DFT results

Q: What does PBE0-D3(BJ)//ωB97X-D3(BJ) give for the dissociation of TiCl₃(O₂CH) into TiCl₂(O₂CH) and Cl in the gas phase (remark: not checked against measurements)?
A: The bond dissociation energy at 0 K is 3.20 eV.

Task: estimate the CCSD(T)//ωB97X-D3(BJ) result for the gas-phase dissociation TaMeCl3 → TaCl3 + CH3 (remark: not checked against measurements; a ground state's spin is unsure).
Answer: bond dissociation energy at 0 K 2.75 eV

Task: estimate the B2GP-PLYP-D3(BJ)//ωB97X-D3(BJ) result for cleavage of the MoCl₅–AsH₃ bond in gas-phase MoCl₅(AsH₃) (remark: not checked against measurements).
Answer: bond dissociation energy at 0 K 0.62 eV

Task: estimate the r2SCAN-D4//ωB97X-D3(BJ) result for the gas-phase dissociation BH2(OSiMe3) → BH2 + OSiMe3 (remark: not checked against measurements).
Answer: bond dissociation energy at 0 K 6.23 eV

Q: What does ωB97M-V//ωB97X-D3(BJ) give for the gas-phase dissociation SnCl(NMe2) → Sn(NMe2) + Cl (remark: not checked against measurements)?
A: The bond dissociation energy at 0 K is 4.14 eV.

Q: What does B2GP-PLYP-D3(BJ)//ωB97X-D3(BJ) give for the dissociation of MoClBr₄ into MoClBr₃ and Br in the gas phase (remark: not checked against measurements)?
A: The bond dissociation energy at 0 K is 1.53 eV.

Q: What does CCSD(T)//ωB97X-D3(BJ) give for the gas-phase dissociation WSCl2 → WSCl + Cl (remark: not checked against measurements; a ground state's spin is unsure)?
A: The bond dissociation energy at 0 K is 4.46 eV.

Task: estimate the B2GP-PLYP-D3(BJ)//ωB97X-D3(BJ) result for cleavage of the Ir(PF₃)₂–PF₃ bond in gas-phase Ir(PF₃)₃ (remark: not checked against measurements).
Answer: bond dissociation energy at 0 K 1.99 eV